MgY2NiAu in Cmmm; PET-OMat-S (machine-learned potential); bulk modulus 69 GPa